Q: What does hybrid DFT (HSE06) give for interstitial oxygen diffusion in SiC in P6_3mc (4H, neutral)?
A: The Em in the (0 0 1) plane is 3.15 eV.